Simulation summary

[PW91] intermetallic PtPd, (100)-cut slab, slab thickness ca. 9 Å, Miller indices {111} referred to the underlying cubic lattice: vacuum work function = 5.49 eV